r2SCAN gives Al2LaC2 (P-3m1) an Im ε_inter at ħω = 0.5 eV of 0.00, an Im ε_inter at ħω = 0.75 eV of 0.06, an Im ε_inter at ħω = 1 eV of 0.39, an Im ε_inter at ħω = 1.25 eV of 1.9, an Im ε_inter at ħω = 1.5 eV of 4.5 and an Im ε_inter at ħω = 2 eV of 5.4.

r2SCAN gives AlIn4Sr5 (P4/mmm) an Im ε_inter at ħω = 0.5 eV of 15, an Im ε_inter at ħω = 0.75 eV of 13, an Im ε_inter at ħω = 1 eV of 13, an Im ε_inter at ħω = 1.25 eV of 18, an Im ε_inter at ħω = 1.5 eV of 17 and an Im ε_inter at ħω = 2 eV of 9.5.

r2SCAN predicts that IrFeMn6 (P4/mmm) has an Im ε_inter at ħω = 3 eV of 20 and an Im ε_inter at ħω = 5 eV of 8.7.

r2SCAN gives VNi2Ir8 (C2/m) an Im ε_inter at ħω = 3 eV of 21 and an Im ε_inter at ħω = 5 eV of 7.2.

r2SCAN predicts that SnAg2YS4 (I-4m2) has an Im ε_inter at ħω = 3 eV of 6.2 and an Im ε_inter at ħω = 5 eV of 7.6.

r2SCAN gives Mg5La2 (Ibam) an Im ε_inter at ħω = 3 eV of 6.7 and an Im ε_inter at ħω = 5 eV of 4.4.

r2SCAN gives AlCo2YC (Cmcm) an Im ε_inter at ħω = 3 eV of 12 and an Im ε_inter at ħω = 5 eV of 7.3.

r2SCAN gives Ru2WSc (P4/mmm) an Im ε_inter at ħω = 3 eV of 23 and an Im ε_inter at ħω = 5 eV of 15.

r2SCAN gives RuLaH5 (P21/m) an Im ε_inter at ħω = 0.5 eV of 5.4, an Im ε_inter at ħω = 0.75 eV of 6.4, an Im ε_inter at ħω = 1 eV of 7.6, an Im ε_inter at ħω = 1.25 eV of 6.0, an Im ε_inter at ħω = 1.5 eV of 5.9 and an Im ε_inter at ħω = 2 eV of 4.5.

r2SCAN predicts that Sn12Au4Ba (Im-3) has an Im ε_inter at ħω = 0.5 eV of 62, an Im ε_inter at ħω = 0.75 eV of 57, an Im ε_inter at ħω = 1 eV of 45, an Im ε_inter at ħω = 1.25 eV of 51, an Im ε_inter at ħω = 1.5 eV of 52 and an Im ε_inter at ħω = 2 eV of 31.

r2SCAN gives Mg2BaGe (P4/nmm) an Im ε_inter at ħω = 0.5 eV of 13, an Im ε_inter at ħω = 0.75 eV of 18, an Im ε_inter at ħω = 1 eV of 11, an Im ε_inter at ħω = 1.25 eV of 13, an Im ε_inter at ħω = 1.5 eV of 17 and an Im ε_inter at ħω = 2 eV of 22.

r2SCAN gives YMgCuGa (F-43m) an Im ε_inter at ħω = 3 eV of 17 and an Im ε_inter at ħω = 5 eV of 6.9.

r2SCAN predicts that SrPdAl11 (C2/m) has an Im ε_inter at ħω = 3 eV of 13 and an Im ε_inter at ħω = 5 eV of 3.6.

r2SCAN predicts that In2AgIr2Mg5 (P4/mbm) has an Im ε_inter at ħω = 3 eV of 12 and an Im ε_inter at ħω = 5 eV of 4.7.

r2SCAN+rVV10 predicts that InY8Sb3Te4 (R-3m) has an Im ε_inter at ħω = 0.5 eV of 12, an Im ε_inter at ħω = 0.75 eV of 13, an Im ε_inter at ħω = 1 eV of 12, an Im ε_inter at ħω = 1.25 eV of 9.3, an Im ε_inter at ħω = 1.5 eV of 7.2 and an Im ε_inter at ħω = 2 eV of 6.5.

r2SCAN gives Pt10YBa (Pmmm) an Im ε_inter at ħω = 3 eV of 12 and an Im ε_inter at ħω = 5 eV of 6.3.